DFT results

* Ga2AlP3 in Imm2: PET-OMAD-S (machine-learned potential) relative energy vs. the Cm ordering with 39% heteroatomic pairs 0.966 meV per atom
* monoclinic Al₂GaN₃ in Cm, Cm-ordered, unlike-pair fraction 50%: PET-OMAD-S (machine-learned potential) relative energy vs. the Cm ordering with 39% heteroatomic pairs -1.630 meV per atom
* monoclinic Cd₃SeTe₂ in Cm: PBE+D3 relative energy vs. the Cm ordering with 39% heteroatomic pairs -1.251 meV per atom
* monoclinic In₂SSe in Cm, Cm-ordered, unlike-pair fraction 67%: LDA (remark: doubtful: it includes the strain energy of another functional's geometry) relative energy vs. the Cm ordering with 39% heteroatomic pairs -1.313 meV per atom
* monoclinic Al₂As₃Ga in Cm, Cm-ordered, unlike-pair fraction 44%: r²SCAN+D3(BJ) (remark: doubtful: it includes the strain energy of another functional's geometry) relative energy vs. the Cm ordering with 39% heteroatomic pairs 0.207 meV per atom
* monoclinic Ge₂SeTe in Cm, Cm-ordered, unlike-pair fraction 56%: r2SCAN relative energy vs. the Cm ordering with 39% heteroatomic pairs -3.136 meV per atom
* orthorhombic MgO₃Zn₂ in Imm2: MACE-MPA-0 (machine-learned potential) relative energy vs. the Cm ordering with 39% heteroatomic pairs -2.795 meV per atom